Calculated properties

CdAl$_{4}$Sb$_{3}$AsSe in Pm by MACE-MPA-0 (machine-learned potential) → mixing energy relative to CdAl$_{4}$As$_{4}$Se and CdAl$_{4}$Sb$_{4}$Se in the R3m structure 14.76 meV atom⁻¹